Computed values

Calculations on Na on Ge's site in Ge4Se3S (P-1) (an ordered alloy, on the 2i site with 1 S + 2 Se neighbours at a mean 2.53 Å) with DD-RSH-CAM yield a d$_{min}$(Na–S), q = -1 of 2.79 Å and an off-center distance of the Na dopant, charge state -1 of 0.32 Å.